DFT results

| Compound | Symmetry | System | Method | Result |
|---|---|---|---|---|
| RaZn₂As₂ | I4/mmm, tetragonal | - | DFT-r2SCAN | Vzz(Ra) -6.36 ×10²¹ V/m²; Ra-site field-gradient asymmetry parameter 0.00; Vzz(Zn) -0.36 ×10²¹ V/m²; Zn-site field-gradient asymmetry parameter 0.00; Zn NQCC (absolute value) 1.06 MHz; frequency of the uppermost Zn NQR line 0.319 MHz |
| La3FeC3 | Cmcm | - | DFT-r2SCAN | volume 18.6 A^3/atom |
| V2AtCl5 | Pm | - | r2SCAN+U+rVV10 | net spin moment 0.00 μB per atom |
| LiVIrGa | F4̄3m, cubic | - | DFT-r2SCAN | volume 13.1 A^3/atom |
| tin difluoride (SnF₂) | C2/m, monoclinic | - | DFT-HSE06 | computed band gap Eg 4.16 eV |
| LaPdGa | P6̄2m, hexagonal | - | DFT-r2SCAN | computed band gap Eg 0.00 eV |
| cubic tripotassium bismuthide | Fm3̄m, cubic | - | DFT-HSE06 | computed direct band gap 0.78 eV; computed Eg (with SOC) 0.30 eV; computed direct gap Eg,dir with spin-orbit coupling included 0.30 eV |
| CsCl-type ZrCu | - | - | DFT-r2SCAN | interband ε2 at 0.5 eV 48; interband ε2 at 0.75 eV 53; interband ε2 at 1 eV 40; interband ε2 at 1.25 eV 24; interband ε2 at 1.5 eV 18; interband ε2 at 2 eV 13 |
| IrSi₄P₄ | P1, triclinic | - | DFT-r2SCAN | density of states at the Fermi level with spin-orbit coupling 0.37 per eV per atom; cohesion energy calculated with SO coupling 4.63 eV per atom |
| ScIr₅ | Cmmm, orthorhombic | - | DFT-r2SCAN | bulk modulus B0 292 GPa |
| TaCuSi | Imma | - | DFT-r2SCAN | unscreened Drude plasma frequency ħω_p 2.67 eV; minimum Drude plasma frequency over polarization directions 2.48 eV; energy of the lowest plasmon mode 20.10 eV; fraction of incident sunlight absorbed by an opaque specimen 45 %; visible light transmittance of a 10 nm film 20 %; hyperbolic window width 0.00 eV |
| CaCrO₂I | C2/m, monoclinic | - | r2SCAN+U | enthalpy of formation -2.33 eV per atom |
| Cs₂NaCmCl₆ | Fm3̄m, cubic | - | r2SCAN+rVV10 | conduction-band density-of-states effective mass 20 mₑ; conduction band effective density of states Nc at room temperature 2.3e+21 cm⁻³; energy of the next same-spin conduction band above the lowest conduction band 0.15 eV; energy of the opposite-spin conduction band minimum above the CBM 1.04 eV; hole effective mass mh* 4.2 mₑ; hole DOS mass mdh 6.6 mₑ |
| Ba₂VBr₆ | P2₁/c, monoclinic | - | r2SCAN+U+rVV10 shifted to the HSE06 gap | long-wavelength index of refraction 1.87; high-frequency dielectric constant ε∞ 3.50; n(589 nm) 1.91; long-wavelength birefringence 0.018; refractive-index anisotropy at 589 nm 0.019; V-number 35 |
| Ca₂Rh₅ZnP₂ | P4/mbm, tetragonal | - | DFT-r2SCAN | shear modulus μ 60.2 GPa; Young's modulus of elasticity 158 GPa; Poisson's ratio 0.31; ρ 7.70 g cm⁻³; bulk modulus of elasticity 138 GPa; universal elastic anisotropy (AU) 0.24 |
| Sc₂Ir₃Al₉ | Cmcm, orthorhombic | 193Ir Mössbauer spectrum | DFT-r2SCAN | average Mössbauer isomer shift (IS) referenced to iridium metal 0.58 mm/s |